Calculated properties

Q: What does r2SCAN+D3(BJ)+SOC give for neutral N$_\text{i}$ in VTaC$_2$ (P4/mmm) (32-atom cell)?
A: The D(E) averaged from about 0.4 eV below to about 0.4 eV above E$_F$ is 0.416 states/eV per atom.

Q: What does DFT-PBEsol give for a neutral Al-on-B antisite (site 3 of 4) in B4AlNSb4 (Cm) (30-atom cell, from the pure elements)?
A: The formation energy E$_f$ is 1.15 eV.

Q: What does DFT-PBEsol give for neutral V$_\text{Al}$ (site 1 of 3) in Sc$_4$GaAl$_3$N$_8$ (Pm) (32-atom cell)?
A: The calculated largest gap near E$_F$ is 0.656 eV and the calculated energy of the lowest unoccupied state relative to the highest occupied state is 0.000 eV.

Q: What does DFT-PBE give for the (010) ordered Sn$_{0.5}$Ge$_{0.5}$O$_2$ surface (P2$_1$/c) (9.3 Å film)?
A: The surface energy σ is 0.90 J/m².

Q: What does DFT-PBEsol give for Rb2AgInCl6 double perovskite (Fm-3m)?
A: The ΔE$_f$ is -1.39 eV per atom.

Experiment gives undoped OsP2 (C18, Pnnm) a band gap of 1.2 eV.
Q: What does DFT (LDA) give for neutral H$_\text{i}$ in marcasite-type osmium diphosphide (24-atom cell)?
A: The calculated largest gap near E$_F$ is 0.724 eV and the calculated energy of the lowest unoccupied state relative to the highest occupied state is 0.000 eV.

Task: estimate the DFT-PBE result for a (110)-oriented slab of zinc oxide (ZnO) (about 10 Å thick).
Answer: lattice parameter a 3.266 Å, b lattice parameter 4.619 Å, ⟨d$_{NN}$⟩ 1.951 Å and thickness t measured between outermost atomic centres 8.218 Å

Q: What does HSE06@PBE give for the (001) face of reidite (zirconium silicate) (10.5 Å film)?
A: The calculated minimum vertical band gap is 6.316 eV.

Q: What does DFT (r2SCAN) give for ordered Zn$_{0.75}$Cd$_{0.25}$O (P$\bar{4}$3m) (remark: doubtful: it includes the strain energy of another functional's geometry)?
A: The ΔE$_f$ is -1.47 eV per atom.

Q: What does DFT (r2SCAN) give for TiNbCo$_6$ (P4/mmm)?
A: The lattice parameter a is 3.575 Å and the c-axis lattice parameter is 7.133 Å.

Q: What does DFT-PBE give for the (11-20) surface of ScZnInO4 (R3m) (3.4 Å film)?
A: The VBM depth below vacuum is 5.96 eV.

Task: estimate the DFT-PBEsol result for a (0001)-oriented slab of ruthenium (Ru) (about 13 Å thick).
Answer: lattice parameter a 2.692 Å, ⟨d$_{NN}$⟩ 2.584 Å and thickness t measured between outermost atomic centres 10.46 Å

Q: What does PET-OMAD-S (machine-learned potential) give for ordered Ge$_{0.5}$Sn$_{2.5}$N$_4$ (Pm)?
A: The highest Γ-point phonon frequency of the simulation cell is 802.2 cm⁻¹.

Task: estimate the DFT (LDA) result for the (111) bcc iron surface (Im$\bar{3}$m) (9.8 Å film).
Answer: D(E) averaged from about 0.2 eV below to about 0.2 eV above E$_F$ 1.200 states/eV per atom, near-E$_F$ spin polarization 7.28 % and max. atomic spin moment m$_s$ 2.957 μB

Task: estimate the DFT-PBEsol result for neutral Sn$_\text{i}$ in ordered Sn$_{0.125}$Si$_{0.375}$Ge$_{0.5}$ (Amm2) (32-atom cell).
Answer: maximum displacement of a host atom from its unrelaxed position 1.316 Å

Task: estimate the DFT-PBEsol result for ordered Sc$_{0.5}$Al$_{0.5}$N (P$\bar{4}$m2).
Answer: highest Γ-point phonon frequency of the simulation cell 660.9 cm⁻¹ and energy relative to the composition-weighted average of AlN and ScN in their F$\bar{4}$3m forms 100.8 meV per atom

Q: What does DFT-PBEsol give for the (010) Ti$_2$CN surface (Pmmn) (4.2 Å film)?
A: The surface energy σ is 1.82 J/m².

Q: What does DFT-PBE give for the (110) LuAuSn surface (F$\bar{4}$3m) (9.4 Å film)?
A: The ⟨d$_{NN}$⟩ is 2.847 Å, the slab thickness d between the centres of the outermost atoms is 7.556 Å and the shortest nearest-neighbor distance is 2.781 Å.

Task: estimate the DFT (LDA) result for Cs$_2$Pb$_2$Cl$_3$I$_2$Br (Pmmm).
Answer: effective mass of electrons 0.14 m_e

Q: What does revPBE give for the (11-20) surface of NiAs-type PtSn (P63/mmc) (4.1 Å film) (remark: doubtful: it includes the strain energy of another functional's geometry)?
A: The surface energy σ is 0.72 J/m².

Q: What does DFT-PBEsol give for Al substituting for Si (site 2 of 2) in Si3As4 (P31c) (1 in 12)?
A: The substitutional energy is -0.58 eV.

Task: estimate the r2SCAN+D3(BJ)-ATM result for the (110) antifluorite rubidium selenide surface (Fm$\bar{3}$m) (11.5 Å film).
Answer: surface energy σ 0.29 J/m²

Task: estimate the r2SCAN+rVV10 result for V substituting for Mo in SnMoS4 (P-6m2) (1 in 4) (remark: doubtful: it includes the strain energy of another functional's geometry).
Answer: substitutional energy -0.13 eV

Task: estimate the DFT (LDA) result for NbWSSe$_3$ (Pmm2) (remark: doubtful: the cells may differ in a second way, such as a distortion that only some of them made, so their differences needn't come from the stated change).
Answer: D(E) averaged from about 0.4 eV below to about 0.4 eV above E$_F$ 0.429 states/eV per atom